{"formula": "amorphous HfO2 with 6.7 OH per nm²", "case": "reaction MoO2Cl2 → MoO2Cl* + Cl* at a full inhibitor layer of 3-hexyne (bound by hexyne + H* → C6H11*; 2.5 per nm²), 1.19 nm² cell", "xc": "rev-vdW-DF2//r²SCAN+rVV10", "remark": "not checked against measurements; one patch of a glass that a learned potential made", "reaction energy (from the separated reactants to the adsorbed products) [eV]": -0.48}
{"formula": "methylated amorphous SiO₂ as a model for SiOCH, with 2.8 Si–CH₃ nm⁻² and 1.4 OH nm⁻²", "case": "reaction O-H* + SiMe3(OMe) → O-SiMe3* + MeOH (SiMe3(OMe) = methoxytrimethylsilane), 1.45 nm² cell", "xc": "ωB97M-V//r²SCAN+rVV10", "remark": "not checked against measurements; one patch of a glass that a learned potential made; the slab may have a lower form", "reaction energy (from the separated reactants to the adsorbed products) [eV]": -0.96, "reaction energy (from the separated reactants to the separated products) [eV]": -0.48, "desorption energy of the gaseous product [eV]": 0.48}
{"formula": "beta-Si₃N₄", "case": "B-B pair (B_Si–B_Si), charge -1, spin 1/2, about Cs symmetry, nucleus: N with 1 B at 1.59 Å and 2 Si at 1.73 Å, 2.65 Å from the atom with the most spin, mean of 2 alike", "xc": "PBEsol on HSE06 geometries", "isotropic ¹⁴N hyperfine coupling a [MHz]": 2.51, "axial ¹⁴N hyperfine coupling b (A∥ = a + 2b) [MHz]": 1.44, "quadrupole coupling eQVzz/h of ¹⁴N [MHz]": -2.41, "net spin on the atom (in its Voronoi cell) [electrons]": 0.025}
{"formula": "wurtzite InN", "sg": "P63mc", "case": "vanadium (V, which isn't a vacancy) on In's site", "xc": "HSE06 + a hydrogenic model with r²SCAN's band mass", "remark": "an unsure finite-size correction; less sure for a partly filled d or f shell; this method missed its lab check", "transition level above valence band (+2/+1) [eV]": 0.66, "transition level below conduction band (+2/+1) [eV]": 0.02, "transition level above valence band (+1/0) [eV]": 0.68, "transition level below conduction band (+1/0) [eV]": 0.00}